Calculated properties

## C$_{3}$Sc$_{3}$Zr [No. 214], interstitial H atom
r2SCAN results
binding energy of a single interstitial H atom: 1.32 eV
excess volume of the cell with one added H atom over the pristine cell: -2.3 Å³
net cell magnetic moment change ΔM for one added H atom: -0.99 Bohr magnetons

## kyanite (Al$_{2}$O$_{5}$Si) [No. 2]
r2SCAN results
bulk modulus K: 192 GPa
expt.: bulk modulus 193 GPa (kyanite, K' = 4)

## CoFeSi$_{2}$ (1 0 2) [No. 4]
RPBE results
RPBE adsorption energy of H: -0.42 eV

## Ca$_{4}$Co$_{5}$Fe$_{3}$O$_{24}$Sr$_{4}$ [No. 1]
r2SCAN results
mass per unit volume: 5.22 g/cm^3
signed distance to the hull of all other phases (positive above): 53 meV atom⁻¹
cohesive energy per atom: 5.11 eV per atom
density of states at the Fermi level: 0.07 per eV per atom

## Ag$_{2}$AlAu$_{8}$ [No. 12]
r2SCAN results
modulus of rigidity (G): 23 GPa
E-modulus: 66 GPa

## ScSeCl [Pmmn], (001) surface
r²SCAN+D4 results
specific surface energy: 0.10 J m-2

## Rh4GaGeAs2 [Pm], (011) surface
r²SCAN+rVV10 results
specific surface energy: 1.62 J m-2

## CuAsTe [Pnma], (010) surface
r2SCAN results
specific surface energy: 0.39 J m-2

## WO3 [P-3m1]
HSE06 results
calculated E$_{gap}$: 3.48 eV
expt.: WO3 (phase not stated): band gap 2.7 eV (indirect, approximate)

## AsMg$_{3}$O$_{16}$S$_{3}$Y [No. 115]
r²SCAN+U, scaled to measurement results
Mn²⁺ luminescence energy from r2SCAN+U: 2.60 eV

## B$_{2}$MgNi$_{3}$ [No. 180]
HSE06 results
calculated E$_{gap}$: 0.00 eV

## GaGe$_{2}$Ni$_{2}$ [No. 164]
r2SCAN results
calculated E$_{gap}$: 0.00 eV